Calculated properties

a-InGaZnO$_{4}$, O atom (bonded to 2 Ga and 2 Zn; 2.68 Å from the defect) at an O vacancy holding one H (charge +1; as H on metal; the missing O was bonded to 2 Ga and 1 Zn; nearest metals Zn at 2.2 Å, Ga at 2.2 Å, Ga at 2.4 Å, Zn at 2.8 Å and Ga at 3.2 Å) by r2SCAN (remark: such values missed their lab check; a learned potential made the glass) -> ¹⁷O NMR quadrupolar coupling parameter C_Q -2.92 MHz, asymmetry η$_{Q}$ of the quadrupole coupling tensor 0.56